First-principles data

- monoclinic Al4 In2 La3 [No. 12]: r2SCAN reflectivity (450 nm) 47 %, reflectivity (550 nm) 45 %, reflectivity (633 nm) 47 %, reflectivity (650 nm) 47 %
- B2 MnZn [Pm-3m]: r2SCAN reflectivity (450 nm) 31 %, reflectivity (550 nm) 40 %, reflectivity (633 nm) 54 %, reflectivity (650 nm) 57 %
- cubic Ce6 Mg23 P1 [No. 225]: r2SCAN reflectivity (450 nm) 62 %, reflectivity (550 nm) 58 %, reflectivity (633 nm) 62 %, reflectivity (650 nm) 63 %
- TbAuSn [P63mc]: r2SCAN reflectivity (450 nm) 57 %, reflectivity (550 nm) 57 %, reflectivity (633 nm) 56 %, reflectivity (650 nm) 56 %
- cubic Pd1 Rh1 Si1 [No. 216]: r2SCAN reflectivity (450 nm) 45 %, reflectivity (550 nm) 59 %, reflectivity (633 nm) 58 %, reflectivity (650 nm) 58 %
- alpha-UB2C: r2SCAN reflectivity (450 nm) 45 %, reflectivity (550 nm) 45 %, reflectivity (633 nm) 48 %, reflectivity (650 nm) 48 %
- tetragonal Cu3 Ga1 Ge4 La2 [No. 115]: r2SCAN reflectivity (450 nm) 55 %, reflectivity (550 nm) 56 %, reflectivity (633 nm) 55 %, reflectivity (650 nm) 55 %
- orthorhombic Ca3 Ge7 Pd2 [No. 65]: r2SCAN reflectivity (450 nm) 52 %, reflectivity (550 nm) 57 %, reflectivity (633 nm) 66 %, reflectivity (650 nm) 67 %
- cubic Ca2 O7 Pt2 [No. 227]: r2SCAN reflectivity (450 nm) 24 %, reflectivity (550 nm) 17 %, reflectivity (633 nm) 14 %, reflectivity (650 nm) 13 %
- Ca7Mg6Si14 [P6/mmm]: r2SCAN reflectivity (450 nm) 51 %, reflectivity (550 nm) 43 %, reflectivity (633 nm) 43 %, reflectivity (650 nm) 43 %
- tetragonal Au4 Ba2 Bi1 Zn3 [No. 115]: r2SCAN reflectivity (450 nm) 65 %, reflectivity (550 nm) 64 %, reflectivity (633 nm) 63 %, reflectivity (650 nm) 64 %
- Cu4Au [I4/m]: r2SCAN reflectivity (450 nm) 54 %, reflectivity (550 nm) 65 %, reflectivity (633 nm) 69 %, reflectivity (650 nm) 71 %
- GdPt3 [Pm-3m]: r2SCAN reflectivity (450 nm) 66 %, reflectivity (550 nm) 59 %, reflectivity (633 nm) 47 %, reflectivity (650 nm) 46 %
- cubic Au1 Pt3 [No. 221]: r2SCAN reflectivity (450 nm) 65 %, reflectivity (550 nm) 72 %, reflectivity (633 nm) 74 %, reflectivity (650 nm) 74 %
- orthorhombic Au1 Ga4 Pt1 Sr2 [No. 38]: r2SCAN reflectivity (450 nm) 46 %, reflectivity (550 nm) 49 %, reflectivity (633 nm) 58 %, reflectivity (650 nm) 59 %
- tetragonal Al1 Ca1 Ge2 Pd1 [No. 119]: r2SCAN reflectivity (450 nm) 49 %, reflectivity (550 nm) 45 %, reflectivity (633 nm) 45 %, reflectivity (650 nm) 46 %